* CH3CH2OH* → CH3CH2O* + H* on Ru(0001) with 0.6 p-cymene molecules per nm² preadsorbed, 1.59 nm² cell, cymene: p-cymene: harmonic transition-state theory on RPBE//rev-vdW-DF2 log10 k_fwd (s⁻¹) at 200 °C 7.3, log10 k_fwd (s⁻¹) at 300 °C 8.3, log10 k_fwd (s⁻¹) at 400 °C 9.0, log10 k_b (s⁻¹ per site, unit coverages) at 300 °C 3.6
* HfZrO4 [Pc], H–Al defect pair (H(i)–Al(Zr)), polar orthorhombic phase, Hf and Zr in alternate (001) planes, charge +1, spin 1/2, about C1 symmetry, nucleus: O with 1 Al at 1.97 Å, 2 Hf at 2.16 to 2.27 Å and 1 Zr at 2.39 Å, 2.53 Å from the atom with the most spin: PBEsol on HSE06 geometries (remark: a lower, rearranged state exists) ¹⁷O isotropic hyperfine coupling constant -3.21 MHz, ¹⁷O dipolar hyperfine coupling T (A∥ = a_iso + 2T) -5.22 MHz, C_Q(¹⁷O) -1.07 MHz, Voronoi spin population of the atom 0.031 electrons
* In in place of one Mo atom 0.1 Å below the Mo/Si-terminated tetragonal MoSi2(110) surface, In relaxes off the site: RPBE on rescaled rev-vdW-DF2 geometries (remark: the same calculation in rev-vdW-DF2 missed its lab check on pure metals) E_subst for In replacing Mo, with μ(In) = E(InH3, gas) − (3/2)E(H2, gas) and μ(Mo) = E(solid Mo) per atom -0.25 eV, segregation energy E_seg with respect to the same type of site at a depth of 4.6 Å (negative if this site is favoured) -3.66 eV
* amorphous In-Zn oxide (In:Zn = 1:2), O atom (bonded to 5 Zn at 2.05 to 2.36 Å), defect-free, quenched sample 3: r²SCAN (remark: such values missed their lab check; a learned potential made the glass) ¹⁷O quadrupolar coupling constant C_Q -2.75 MHz, quadrupolar asymmetry parameter η_Q 0.89